Simulation summary

Crystal  Case  Method  Remark  Mean optical permittivity
tetragonal P42/nmc HfO2 with Sc substituting 18.8% of the cation sites and charge-compensating vacancies on 4.69% of the O sites  zero external stress, random alloy modelled by one Hf26Sc6O61 SQS  r2SCAN+rVV10  not checked against measurements; the tetragonal cell is distorted, and is tetragonal only on average; nearer to cubic than to tetragonal  4.67
tetragonal (P42/nmc) Hf0.5Zr0.5O2 with Sc on 18.8% of the cation sites and compensating vacancies on 4.69% of the O sites  stress-free, one quasi-random Hf13Zr13Sc6O61 cell  r2SCAN+rVV10  not checked against measurements; the tetragonal cell is distorted, and is tetragonal only on average; nearer to cubic than to tetragonal  4.83
HfO2 (polar orthorhombic Pca2₁) doped with Ni on 6.25% of the cation sublattice and charge-balanced by vacancies on 3.12% of O sites  zero external stress, random alloy modelled by one Hf30Ni2O62 SQS  DFT (LDA)  not checked against measurements; the gap is narrow, which makes responses unsure  5.26
Y-doped t-Hf0.5Zr0.5O2 (P42/nmc) with 6.25% cation substitution, 1.56% charge-compensating and 1.56% uncompensated O vacancies per O site  zero external stress, random alloy modelled by one Hf15Zr15Y2O62 SQS  DFT (r2SCAN)  not checked against measurements; the tetragonal cell is distorted, and is tetragonal only on average  5.01
O-deficient, N-doped monoclinic HfO2 (P21/c), 6.25% of anion sites holding N and 3.12% of O sites empty for charge neutrality  Hf32O58N4 periodic cell, no epitaxial constraint, relaxed lattice  r2SCAN+rVV10  not checked against measurements  4.70
Hf0.5Zr0.5O2 (polar orthorhombic Pca2₁) doped with Ca on 3.12% of the cation sublattice and charge-balanced by vacancies on 1.56% of O sites  zero external stress, random alloy modelled by one Zr16Hf15CaO63 SQS  DFT (r2SCAN)  not checked against measurements  4.81
tetragonal P42/nmc ZrO2 with Sc substituting 6.25% of the cation sites and charge-compensating vacancies on 1.56% of the O sites  Zr30Sc2O63 SQS supercell, one configuration, matched to the polar phase's (111) plane at +1% biaxial strain, own lowest-energy orientation  DFT (r2SCAN)  not checked against measurements  5.00
tetragonal (P42/nmc) HfO2 with Ti on 12.5% of the cation sites  stress-free, one quasi-random Hf28Ti4O64 cell  hybrid DFT (HSE06)  not checked against measurements; the tetragonal cell is distorted, and is tetragonal only on average; the cell is held, and may deform if free  4.54
O-deficient, Sm-doped monoclinic ZrO2 (P21/c), 6.25% of cation sites holding Sm and 1.56% of O sites empty for charge neutrality  zero external stress, random alloy modelled by one Zr30Sm2O63 SQS  r2SCAN+rVV10  not checked against measurements  4.80
tetragonal (P42/nmc) ZrO2 co-doped with 3.12 at.% Y and 3.12 at.% Nb (cation basis)  zero external stress, random alloy modelled by one Zr30YNbO64 SQS  DFT (PBEsol)  not checked against measurements  5.59
monoclinic Hf0.5Zr0.5O2, space group P21/c, with La on 12.5% and Ta on 12.5% of cation sites  zero external stress, random alloy modelled by one Hf12Zr12La4Ta4O64 SQS  DFT (r2SCAN)  not checked against measurements  4.79
O-deficient, Sr-doped monoclinic Hf0.5Zr0.5O2 (P21/c), 3.12% of cation sites holding Sr and 1.56% of O sites empty for charge neutrality  zero external stress, random alloy modelled by one Zr16Hf15SrO63 SQS  hybrid DFT (HSE06)  not checked against measurements  4.34
polar orthorhombic (Pca21) ZrO2 with B on 12.5% of the cation sites and compensating vacancies on 3.12% of the O sites  stress-free, one quasi-random Zr28B4O62 cell  DFT (LDA)  not checked against measurements; the polar phase is strongly distorted  5.08
polar orthorhombic (Pca21) Hf0.5Zr0.5O2 with Sc on 3.12% of the cation sites and Ta on 3.12% of the cation sites  stress-free, one quasi-random Hf15Zr15ScTaO64 cell  DFT (r2SCAN)  not checked against measurements  4.90
tetragonal P42/nmc HfO2 with Pb substituting 9.38% of the cation sites and charge-compensating vacancies on 4.69% of the O sites  zero external stress, random alloy modelled by one Hf29Pb3O61 SQS  DFT (r2SCAN)  not checked against measurements; the tetragonal cell is distorted, and is tetragonal only on average  4.87
polar orthorhombic (Pca21) Hf0.5Zr0.5O2 with Ga on 12.5% of the cation sites and Nb on 12.5% of the cation sites  stress-free, one quasi-random Hf12Zr12Ga4Nb4O64 cell  DFT (PBEsol)  not checked against measurements  5.49
monoclinic Hf0.5Zr0.5O2 of space group P21/c doped with Al (3.12% of cation sites) and Y (3.12% of cation sites), compensated by vacancies on 1.56% of O sites  zero external stress, random alloy modelled by one Hf15Zr15AlYO63 SQS  DFT (LDA)  not checked against measurements  5.05
Ge:ZrO2, tetragonal P42/nmc, 6.25% cation-site substitution, dopants ordered into adjacent cation planes in turn perpendicular to the polar-phase c axis  Zr30Ge2O64 periodic cell, no epitaxial constraint, relaxed lattice  DFT (r2SCAN)  not checked against measurements  5.02
tetragonal P42/nmc HfO2 with Sm substituting 18.8% of the cation sites and charge-compensating vacancies on 4.69% of the O sites  zero external stress, random alloy modelled by one Hf26Sm6O61 SQS  DFT (r2SCAN)  not checked against measurements; the tetragonal cell is distorted, and is tetragonal only on average; the cell is held, and may deform if free; nearer to cubic than to tetragonal  4.61
t-Hf0.5Zr0.5O2 (space group P42/nmc) co-doped with 6.25% Ga and 6.25% Sc on cation sites plus 3.12% compensating V_O per O site  zero external stress, random alloy modelled by one Hf14Zr14Ga2Sc2O62 SQS  DFT (LDA)  not checked against measurements  5.28
tetragonal (P42/nmc) ZrO2 with Ga on 12.5% of the cation sites and Nb on 12.5% of the cation sites  stress-free, one quasi-random Zr24Ga4Nb4O64 cell  DFT (r2SCAN)  not checked against measurements; the tetragonal cell is distorted, and is tetragonal only on average; the cell is held, and may deform if free  5.06
tetragonal (P42/nmc) ZrO2 co-doped with 6.25 at.% Si and 6.25 at.% Ce (cation basis)  zero external stress, random alloy modelled by one Zr28Si2Ce2O64 SQS  DFT (r2SCAN)  not checked against measurements; the tetragonal cell is distorted, and is tetragonal only on average; the cell is held, and may deform if free  5.06
polar Pca2₁ phase of ZrO2 with 6.25 cat.% La and 3.12 cat.% W  zero external stress, random alloy modelled by one Zr29La2WO64 SQS  DFT (r2SCAN)  not checked against measurements  5.02
polar orthorhombic (Pca21) Hf0.5Zr0.5O2 with Dy on 12.5% of the cation sites and compensating vacancies on 3.12% of the O sites  stress-free, one quasi-random Hf14Zr14Dy4O62 cell  DFT (r2SCAN)  not checked against measurements  4.72